Relaxed structures from a DFT study of these cases:
- the reaction Sn(OiPr)* + iPrOH(g) → Sn(OiPr)2* + H* (on O) at a top Sn atom (originally bonded to 5 O) on bare rutile SnO2(110)
- a top Sn atom (originally bonded to 5 O) carrying 1 OiPr (the surface has 1 H on its O atoms) on bare rutile SnO2(110)
- a top Sn atom (originally bonded to 5 O) carrying 2 OiPr (the surface has 2 H on its O atoms) on bare rutile SnO2(110)

They can include metastable forms and reference structures, such as a clean host or a free molecule. Learned potentials proposed many of the starting structures, and made any amorphous part.

A slab (C6H16O98Sn48), relaxed in r2SCAN+rVV10 with the first 72 atoms held:
168
Lattice="11.7086 0 0 4.0184 10.9974 0 0 0 32.5" pbc="T T F"
O 7.163 0.916 6
O 9.784 2.749 6
O 12.405 4.582 6
O 3.318 6.415 6
O 5.939 8.248 6
O 8.56 10.081 6
Sn 5.852 0 7.164
Sn 8.473 1.833 7.164
Sn 11.095 3.666 7.164
Sn 13.716 5.498 7.164
Sn 4.628 7.331 7.164
Sn 7.25 9.164 7.164
O 9.682 0.104 7.285
O 4.644 1.728 7.286
O 12.303 1.937 7.285
O 7.265 3.561 7.286
O 3.216 3.77 7.285
O 9.886 5.394 7.286
O 5.837 5.603 7.285
O 12.507 7.226 7.286
O 8.458 7.436 7.285
O 3.42 9.059 7.286
O 11.079 9.269 7.285
O 6.041 10.892 7.286
Sn 11.706 0 7.57
Sn 2.619 1.833 7.57
Sn 5.24 3.666 7.57
Sn 7.861 5.498 7.57
Sn 10.482 7.331 7.57
Sn 13.104 9.164 7.57
O 7.163 0.916 8.616
O 9.784 2.749 8.616
O 12.405 4.582 8.616
O 3.318 6.415 8.616
O 5.939 8.248 8.616
O 8.56 10.08 8.616
O 11.706 0 9.556
O 2.619 1.833 9.556
O 5.24 3.666 9.556
O 7.861 5.499 9.556
O 10.482 7.332 9.556
O 13.103 9.165 9.556
Sn 7.163 0.916 10.634
Sn 9.784 2.749 10.634
Sn 12.405 4.582 10.634
Sn 3.317 6.415 10.634
Sn 5.939 8.248 10.634
Sn 8.56 10.081 10.634
O 9.226 0.756 10.745
O 5.099 1.077 10.744
O 11.847 2.589 10.745
O 7.72 2.91 10.744
O 2.76 4.421 10.745
O 10.341 4.743 10.744
O 5.381 6.254 10.745
O 12.962 6.576 10.744
O 8.002 8.087 10.745
O 3.875 8.409 10.744
O 10.623 9.92 10.745
O 6.496 10.242 10.744
Sn 1.308 0.916 10.898
Sn 3.929 2.749 10.898
Sn 6.551 4.582 10.898
Sn 9.172 6.415 10.898
Sn 11.793 8.248 10.898
Sn 14.414 10.081 10.898
O 11.706 0 12.166
O 2.619 1.833 12.166
O 5.24 3.666 12.166
O 7.861 5.498 12.166
O 10.482 7.331 12.166
O 13.104 9.164 12.166
O 7.165 0.91 12.722
O 9.788 2.744 12.711
O 12.43 4.583 12.738
O 3.307 6.412 12.739
O 5.934 8.233 12.728
O 8.564 10.074 12.72
Sn 8.475 1.827 13.994
Sn 11.087 3.669 13.981
Sn 4.618 7.33 14.027
Sn 7.241 9.162 13.983
Sn 9.874 10.994 13.99
O 9.644 0.155 14.133
O 4.686 1.667 14.129
O 7.313 3.501 14.099
Sn 2.027 5.504 14.067
O 5.792 5.655 14.127
O 8.416 7.493 14.148
O 3.467 9.019 14.125
O 11.046 9.325 14.147
O 6.076 10.834 14.116
Sn 11.705 0.008 14.245
Sn 2.628 1.815 14.249
O 12.283 2.002 14.177
Sn 5.249 3.663 14.226
O 3.176 3.805 14.173
O 9.917 5.355 14.158
Sn 7.85 5.495 14.228
O 12.527 7.171 14.18
Sn 10.47 7.347 14.243
Sn 13.118 9.158 14.235
O 7.158 0.904 15.345
O 9.791 2.72 15.306
O 12.352 4.586 15.344
O 5.952 8.273 15.35
O 8.561 10.077 15.328
O 3.323 6.469 15.376
H 11.932 5.16 16.015
O 5.359 3.589 16.224
O 7.796 5.5 16.232
O 13.14 9.176 16.247
O 2.719 1.638 16.286
O 10.438 7.4 16.295
O 4.037 10.987 16.267
O 2.778 4.363 17.084
Sn 7.21 0.886 17.335
Sn 9.822 2.833 17.3
Sn 5.943 8.237 17.34
Sn 8.594 10.047 17.308
O 10.353 4.727 17.417
Sn 3.277 6.356 17.442
O 12.92 6.37 17.484
O 9.237 0.82 17.6
Sn 3.989 2.765 17.568
O 7.768 2.836 17.615
O 5.37 6.299 17.579
Sn 9.157 6.319 17.599
O 8.001 8.112 17.619
Sn 11.908 8.155 17.608
O 3.931 8.349 17.626
O 10.624 9.915 17.623
Sn 1.283 0.943 17.675
O 5.15 0.986 17.676
O 11.803 2.648 17.663
Sn 6.557 4.574 17.72
Sn 14.448 10.076 17.731
O 6.579 10.199 17.712
Sn 12.987 4.24 18.461
O 2.38 2.337 18.81
O 5.232 3.628 18.85
O 7.876 5.504 18.881
O 10.535 7.236 18.926
O 13.116 9.112 18.859
O 4.08 10.976 18.903
O 2.863 5.554 19.319
H 10.991 6.523 19.425
H 10.135 3.599 19.748
O 11.839 4.776 19.977
H 4.559 5.921 20.394
H 12.022 2.093 20.481
C 10.839 3.916 20.545
C 3.489 5.786 20.599
H 3 7.897 20.568
H 3.731 3.677 20.952
H 9.56 5.598 21.018
C 11.447 2.689 21.191
C 2.903 7.033 21.228
H 13.548 6.884 21.427
C 3.311 4.549 21.453
C 10.048 4.764 21.522
H 10.661 2.044 21.588
H 2.25 4.386 21.651
H 12.101 2.984 22.014
H 9.269 4.161 21.991
H 3.407 7.256 22.171
H 10.714 5.145 22.299
H 3.821 4.681 22.41

A slab (C6H16O98Sn48), relaxed in r2SCAN+rVV10 with the first 72 atoms held:
168
Lattice="11.7086 0 0 4.0184 10.9974 0 0 0 32.5" pbc="T T F"
O 7.163 0.916 6
O 9.784 2.749 6
O 12.405 4.582 6
O 3.318 6.415 6
O 5.939 8.248 6
O 8.56 10.081 6
Sn 5.852 0 7.164
Sn 8.473 1.833 7.164
Sn 11.095 3.666 7.164
Sn 13.716 5.498 7.164
Sn 4.628 7.331 7.164
Sn 7.25 9.164 7.164
O 9.682 0.104 7.285
O 4.644 1.728 7.286
O 12.303 1.937 7.285
O 7.265 3.561 7.286
O 3.216 3.77 7.285
O 9.886 5.394 7.286
O 5.837 5.603 7.285
O 12.507 7.226 7.286
O 8.458 7.436 7.285
O 3.42 9.059 7.286
O 11.079 9.269 7.285
O 6.041 10.892 7.286
Sn 11.706 0 7.57
Sn 2.619 1.833 7.57
Sn 5.24 3.666 7.57
Sn 7.861 5.498 7.57
Sn 10.482 7.331 7.57
Sn 13.104 9.164 7.57
O 7.163 0.916 8.616
O 9.784 2.749 8.616
O 12.405 4.582 8.616
O 3.318 6.415 8.616
O 5.939 8.248 8.616
O 8.56 10.08 8.616
O 11.706 0 9.556
O 2.619 1.833 9.556
O 5.24 3.666 9.556
O 7.861 5.499 9.556
O 10.482 7.332 9.556
O 13.103 9.165 9.556
Sn 7.163 0.916 10.634
Sn 9.784 2.749 10.634
Sn 12.405 4.582 10.634
Sn 3.317 6.415 10.634
Sn 5.939 8.248 10.634
Sn 8.56 10.081 10.634
O 9.226 0.756 10.745
O 5.099 1.077 10.744
O 11.847 2.589 10.745
O 7.72 2.91 10.744
O 2.76 4.421 10.745
O 10.341 4.743 10.744
O 5.381 6.254 10.745
O 12.962 6.576 10.744
O 8.002 8.087 10.745
O 3.875 8.409 10.744
O 10.623 9.92 10.745
O 6.496 10.242 10.744
Sn 1.308 0.916 10.898
Sn 3.929 2.749 10.898
Sn 6.551 4.582 10.898
Sn 9.172 6.415 10.898
Sn 11.793 8.248 10.898
Sn 14.414 10.081 10.898
O 11.706 0 12.166
O 2.619 1.833 12.166
O 5.24 3.666 12.166
O 7.861 5.498 12.166
O 10.482 7.331 12.166
O 13.104 9.164 12.166
O 7.169 0.921 12.717
O 9.817 2.784 12.74
O 12.402 4.593 12.718
O 3.271 6.395 12.743
O 5.929 8.245 12.717
O 8.559 10.082 12.717
Sn 5.856 0.008 13.981
Sn 8.493 1.854 13.967
Sn 4.604 7.313 13.969
Sn 7.241 9.162 13.979
O 9.646 0.17 14.122
O 7.297 3.507 14.147
Sn 11.146 3.7 14.078
Sn 13.662 5.469 14.094
O 5.8 5.658 14.132
O 3.456 9.004 14.144
O 4.687 1.67 14.156
Sn 2.615 1.841 14.244
O 12.273 1.971 14.152
Sn 5.236 3.67 14.243
O 3.189 3.812 14.152
O 9.907 5.358 14.173
Sn 7.856 5.499 14.234
O 12.532 7.201 14.183
Sn 10.48 7.329 14.245
O 8.414 7.497 14.152
Sn 13.102 9.179 14.222
O 11.031 9.329 14.154
O 6.084 10.834 14.157
Sn 15.725 10.995 14.231
O 7.178 0.923 15.322
O 9.768 2.757 15.339
O 3.349 6.395 15.342
O 5.933 8.233 15.319
O 8.562 10.079 15.318
O 12.402 4.57 15.408
O 13.105 9.245 16.238
O 11.69 -0.001 16.253
O 2.657 1.802 16.276
O 5.23 3.688 16.274
O 7.834 5.49 16.262
O 10.416 7.387 16.294
Sn 7.181 0.927 17.3
Sn 9.807 2.783 17.306
Sn 3.278 6.405 17.317
Sn 5.921 8.24 17.297
Sn 8.558 10.088 17.289
O 12.977 6.547 17.431
O 9.198 0.83 17.642
Sn 1.293 0.913 17.627
O 5.149 1.022 17.597
O 11.799 2.644 17.605
O 7.765 2.871 17.6
O 5.322 6.31 17.628
Sn 9.121 6.396 17.643
O 7.962 8.148 17.616
Sn 11.836 8.27 17.58
O 3.899 8.36 17.581
O 10.59 9.972 17.589
O 6.53 10.183 17.568
Sn 3.943 2.761 17.676
Sn 6.534 4.584 17.741
O 10.355 4.709 17.731
Sn 14.419 10.094 17.714
O 2.721 4.485 17.76
Sn 12.399 4.607 18.154
O 2.655 1.76 18.867
O 5.249 3.621 18.902
O 7.839 5.546 18.891
O 10.433 7.427 18.88
O 13.082 9.153 18.856
O 4.062 10.972 18.87
H 11.019 6.763 19.433
H 1.887 2.701 19.614
O 12.007 5.796 19.798
H 14.3 7.303 19.801
O 12.894 3.392 19.966
H 3.065 5.543 19.977
H 10.176 3.728 20.14
H 11.699 1.712 20.187
C 2.6 6.416 20.448
C 11.949 2.607 20.765
C 12.882 6.103 20.89
C 10.682 3.384 21.048
H 12.29 8.175 21.032
H 3.22 6.662 21.313
H 12.923 5.223 21.54
H 9.991 2.734 21.587
C 12.275 7.272 21.647
H 10.87 4.269 21.657
H 1.876 1.646 21.785
H 11.245 7.049 21.931
C 0.963 2.19 22.03
H 12.032 1.533 22.622
H 1.225 3.061 22.635
H 12.848 7.465 22.556

A slab (C6H16O98Sn48), relaxed in r2SCAN+rVV10 with the first 72 atoms held:
168
Lattice="11.7086 0 0 4.0184 10.9974 0 0 0 32.5" pbc="T T F"
O 7.163 0.916 6
O 9.784 2.749 6
O 12.405 4.582 6
O 3.318 6.415 6
O 5.939 8.248 6
O 8.56 10.081 6
Sn 5.852 0 7.164
Sn 8.473 1.833 7.164
Sn 11.095 3.666 7.164
Sn 13.716 5.498 7.164
Sn 4.628 7.331 7.164
Sn 7.25 9.164 7.164
O 9.682 0.104 7.285
O 4.644 1.728 7.286
O 12.303 1.937 7.285
O 7.265 3.561 7.286
O 3.216 3.77 7.285
O 9.886 5.394 7.286
O 5.837 5.603 7.285
O 12.507 7.226 7.286
O 8.458 7.436 7.285
O 3.42 9.059 7.286
O 11.079 9.269 7.285
O 6.041 10.892 7.286
Sn 11.706 0 7.57
Sn 2.619 1.833 7.57
Sn 5.24 3.666 7.57
Sn 7.861 5.498 7.57
Sn 10.482 7.331 7.57
Sn 13.104 9.164 7.57
O 7.163 0.916 8.616
O 9.784 2.749 8.616
O 12.405 4.582 8.616
O 3.318 6.415 8.616
O 5.939 8.248 8.616
O 8.56 10.08 8.616
O 11.706 0 9.556
O 2.619 1.833 9.556
O 5.24 3.666 9.556
O 7.861 5.499 9.556
O 10.482 7.332 9.556
O 13.103 9.165 9.556
Sn 7.163 0.916 10.634
Sn 9.784 2.749 10.634
Sn 12.405 4.582 10.634
Sn 3.317 6.415 10.634
Sn 5.939 8.248 10.634
Sn 8.56 10.081 10.634
O 9.226 0.756 10.745
O 5.099 1.077 10.744
O 11.847 2.589 10.745
O 7.72 2.91 10.744
O 2.76 4.421 10.745
O 10.341 4.743 10.744
O 5.381 6.254 10.745
O 12.962 6.576 10.744
O 8.002 8.087 10.745
O 3.875 8.409 10.744
O 10.623 9.92 10.745
O 6.496 10.242 10.744
Sn 1.308 0.916 10.898
Sn 3.929 2.749 10.898
Sn 6.551 4.582 10.898
Sn 9.172 6.415 10.898
Sn 11.793 8.248 10.898
Sn 14.414 10.081 10.898
O 11.706 0 12.166
O 2.619 1.833 12.166
O 5.24 3.666 12.166
O 7.861 5.498 12.166
O 10.482 7.331 12.166
O 13.104 9.164 12.166
O 7.17 0.92 12.721
O 9.82 2.774 12.741
O 12.405 4.582 12.697
O 3.281 6.39 12.741
O 5.931 8.245 12.721
O 8.559 10.081 12.72
Sn 5.857 0.005 13.985
Sn 8.494 1.853 13.975
Sn 4.607 7.311 13.976
Sn 7.244 9.16 13.985
O 9.645 0.167 14.131
O 7.296 3.506 14.146
Sn 11.15 3.697 14.072
Sn 13.66 5.468 14.071
O 5.805 5.658 14.145
O 3.456 8.998 14.132
O 4.686 1.668 14.163
Sn 2.618 1.841 14.25
O 12.278 1.962 14.17
Sn 5.239 3.669 14.24
O 3.193 3.808 14.16
O 9.908 5.357 14.16
Sn 7.862 5.496 14.24
O 12.532 7.202 14.17
Sn 10.483 7.324 14.25
O 8.415 7.496 14.163
Sn 13.102 9.175 14.222
O 11.03 9.327 14.165
O 6.089 10.835 14.167
Sn 4.017 10.987 14.222
O 7.172 0.926 15.331
O 9.761 2.774 15.339
O 3.34 6.39 15.339
O 5.929 8.238 15.331
O 8.56 10.081 15.322
O 12.405 4.583 15.364
O 13.12 9.21 16.24
O 15.708 10.952 16.239
O 2.679 1.797 16.307
O 5.232 3.694 16.274
O 7.869 5.472 16.274
O 10.422 7.367 16.306
Sn 7.182 0.93 17.311
Sn 9.833 2.779 17.31
Sn 3.268 6.385 17.309
Sn 5.919 8.235 17.311
Sn 8.56 10.081 17.292
O 11.833 2.645 17.489
O 12.977 6.52 17.491
O 9.206 0.826 17.619
Sn 1.26 0.909 17.585
O 5.136 1.021 17.626
O 7.779 2.869 17.606
O 5.322 6.296 17.606
O 7.965 8.144 17.626
O 3.895 8.339 17.62
Sn 11.84 8.256 17.586
O 10.59 9.97 17.58
O 6.529 10.192 17.58
Sn 3.959 2.781 17.674
Sn 6.551 4.583 17.745
Sn 9.143 6.384 17.675
Sn 14.414 10.081 17.721
O 2.733 4.484 17.855
O 10.368 4.68 17.854
Sn 12.405 4.583 18.354
O 2.632 1.766 18.902
O 5.276 3.599 18.906
O 7.825 5.566 18.906
O 10.47 7.399 18.902
O 13.056 9.183 18.857
O 4.063 10.98 18.857
H 2.017 2.406 19.484
H 11.088 6.756 19.485
H 11.101 1.986 19.933
O 12.716 3.292 19.939
O 12.089 5.874 19.94
H 13.701 7.184 19.939
C 11.645 2.628 20.643
H 10.163 4.233 20.555
H 2.935 4.937 20.552
C 13.158 6.539 20.647
H 1.248 0.999 21.189
H 11.841 8.161 21.198
C 10.672 3.6 21.285
C 2.425 5.566 21.285
C 12.291 1.716 21.67
C 12.509 7.445 21.677
H 9.91 3.031 21.821
H 3.186 6.135 21.823
H 11.183 4.255 21.992
H 1.916 4.908 21.989
H 11.525 1.154 22.206
H 13.274 8.008 22.214
H 1.153 2.308 22.39
H 11.941 6.849 22.394

A slab (C6H16O98Sn48), relaxed in r2SCAN+rVV10 with the first 72 atoms held:
168
Lattice="11.7086 0 0 4.0184 10.9974 0 0 0 32.5" pbc="T T F"
O 7.163 0.916 6
O 9.784 2.749 6
O 12.405 4.582 6
O 3.318 6.415 6
O 5.939 8.248 6
O 8.56 10.081 6
Sn 5.852 0 7.164
Sn 8.473 1.833 7.164
Sn 11.095 3.666 7.164
Sn 13.716 5.498 7.164
Sn 4.628 7.331 7.164
Sn 7.25 9.164 7.164
O 9.682 0.104 7.285
O 4.644 1.728 7.286
O 12.303 1.937 7.285
O 7.265 3.561 7.286
O 3.216 3.77 7.285
O 9.886 5.394 7.286
O 5.837 5.603 7.285
O 12.507 7.226 7.286
O 8.458 7.436 7.285
O 3.42 9.059 7.286
O 11.079 9.269 7.285
O 6.041 10.892 7.286
Sn 11.706 0 7.57
Sn 2.619 1.833 7.57
Sn 5.24 3.666 7.57
Sn 7.861 5.498 7.57
Sn 10.482 7.331 7.57
Sn 13.104 9.164 7.57
O 7.163 0.916 8.616
O 9.784 2.749 8.616
O 12.405 4.582 8.616
O 3.318 6.415 8.616
O 5.939 8.248 8.616
O 8.56 10.08 8.616
O 11.706 0 9.556
O 2.619 1.833 9.556
O 5.24 3.666 9.556
O 7.861 5.499 9.556
O 10.482 7.332 9.556
O 13.103 9.165 9.556
Sn 7.163 0.916 10.634
Sn 9.784 2.749 10.634
Sn 12.405 4.582 10.634
Sn 3.317 6.415 10.634
Sn 5.939 8.248 10.634
Sn 8.56 10.081 10.634
O 9.226 0.756 10.745
O 5.099 1.077 10.744
O 11.847 2.589 10.745
O 7.72 2.91 10.744
O 2.76 4.421 10.745
O 10.341 4.743 10.744
O 5.381 6.254 10.745
O 12.962 6.576 10.744
O 8.002 8.087 10.745
O 3.875 8.409 10.744
O 10.623 9.92 10.745
O 6.496 10.242 10.744
Sn 1.308 0.916 10.898
Sn 3.929 2.749 10.898
Sn 6.551 4.582 10.898
Sn 9.172 6.415 10.898
Sn 11.793 8.248 10.898
Sn 14.414 10.081 10.898
O 11.706 0 12.166
O 2.619 1.833 12.166
O 5.24 3.666 12.166
O 7.861 5.498 12.166
O 10.482 7.331 12.166
O 13.104 9.164 12.166
O 7.168 0.914 12.722
O 9.809 2.757 12.72
O 12.438 4.595 12.713
O 5.926 8.227 12.728
O 8.562 10.076 12.721
O 3.269 6.385 12.769
Sn 8.487 1.837 13.976
Sn 11.134 3.687 13.993
Sn 4.59 7.314 14.01
Sn 7.238 9.157 13.977
Sn 9.878 10.992 13.986
O 9.644 0.157 14.138
O 4.692 1.661 14.139
O 7.318 3.506 14.108
O 5.79 5.654 14.135
O 3.466 9.022 14.137
O 6.084 10.827 14.135
Sn 0 0.004 14.24
Sn 2.629 1.818 14.248
O 12.291 1.974 14.17
Sn 5.251 3.662 14.223
O 3.19 3.797 14.196
O 9.892 5.359 14.155
Sn 7.845 5.506 14.214
Sn 13.676 5.471 14.169
O 12.529 7.195 14.187
Sn 10.485 7.331 14.235
O 8.421 7.504 14.159
Sn 13.116 9.163 14.234
O 11.042 9.327 14.153
O 7.168 0.908 15.344
O 9.798 2.705 15.305
O 5.947 8.265 15.344
O 8.562 10.079 15.332
O 12.273 4.604 15.366
O 3.325 6.485 15.405
O 5.4 3.585 16.228
O 7.793 5.544 16.228
O 0.011 0.012 16.274
O 2.733 1.652 16.297
O 10.44 7.435 16.297
O 13.146 9.189 16.258
H 11.071 4.875 16.497
O 2.845 4.39 17.073
O 10.368 4.761 17.219
Sn 7.21 0.886 17.325
Sn 9.84 2.749 17.275
Sn 5.946 8.261 17.323
Sn 8.598 10.073 17.302
Sn 3.315 6.375 17.458
O 9.229 0.789 17.625
Sn 4.023 2.781 17.573
O 7.82 2.841 17.602
O 5.41 6.318 17.62
Sn 9.142 6.406 17.554
O 12.968 6.399 17.567
Sn 11.93 8.165 17.612
O 3.948 8.364 17.63
O 10.626 9.922 17.641
Sn 1.293 0.96 17.663
O 5.163 1 17.689
O 11.792 2.677 17.679
Sn 6.595 4.58 17.706
O 7.995 8.145 17.651
Sn 14.461 10.073 17.739
O 6.583 10.218 17.711
Sn 13.042 4.273 18.416
O 2.381 2.375 18.796
O 8.009 5.427 18.841
O 0.07 0.006 18.901
O 5.301 3.613 18.851
O 10.542 7.216 18.906
O 13.141 9.102 18.879
O 2.921 5.46 19.338
H 10.993 6.479 19.379
H 10.107 3.583 19.635
O 11.778 4.811 19.851
H 3.916 7.827 20.189
H 12.05 2.149 20.404
C 10.807 3.935 20.432
H 5.081 6.498 20.48
C 3.018 5.928 20.699
C 4.136 6.947 20.798
H 9.476 5.581 20.89
H 13.774 6.406 20.96
C 11.442 2.732 21.096
H 4.197 4.234 21.272
C 9.986 4.765 21.4
H 10.67 2.066 21.486
H 2.456 3.99 21.464
C 3.265 4.715 21.572
H 4.244 7.282 21.831
H 12.067 3.062 21.928
H 9.223 4.14 21.867
H 10.639 5.164 22.178
H 3.324 5.005 22.624
